Formula & Symmetry & Case & Method & Cell spin magnetic moment [μ_B] & Maximum site-projected spin moment [μ_B] \\
\hline
Ba1 O9 Si4 & P-6c2, #188 & manganese at the silicon position (MnSi) (6-fold site), on 1 of 8 sublattice sites & r2SCAN & 3 & 2.617 \\
monoclinic HfO$_2$ & P2$_1$/c, #14 & arsenic at the oxygen position (AsO) (3-fold site), on 1 of 16 sublattice sites & LDA & 1 & 0.309 \\
KBiSeTe & R3m & Sb substituting for Se, 1 in 7 & r2SCAN & 0.999 & 0.308 \\
F6 Li1 Sc1 Tl2 & Fm-3m, #225 & oxygen at the fluorine position (OF), on 1 of 18 sublattice sites & r2SCAN & 1 & 0.728 \\